Calculated properties

m-Hf0.5Zr0.5O2 (-111) slab in vacuum (P21/c, 6 cation layers), Hf and Zr in alternate planes, bare, doped with 1 Ca for Hf and 1 O vacancy per 44 Å² cell, dopants in the outermost cation layer / LDA on r²SCAN+rVV10 geometries (remark: not checked against measurements) / incorporation energy per Ca dopant from rocksalt CaO, with monoclinic HfO2 as by-product: -0.615 eV per Ca / change in the vacuum level difference across the slab relative to the undoped slab (surface closer to the dopants minus surface farther away): -0.82 eV
m-HfO2 (-111) slab in vacuum (P21/c, 6 cation layers), bare, doped with 1 Ca for Hf and 1 O vacancy per 44 Å² cell, dopants in the second cation layer / r²SCAN+rVV10 (remark: not checked against measurements; includes a move of the O vacancy to the surface) / incorporation energy per Ca dopant from rocksalt CaO, with monoclinic HfO2 as by-product: 0.681 eV per Ca / change in the vacuum level difference across the slab relative to the undoped slab (surface closer to the dopants minus surface farther away): -0.74 eV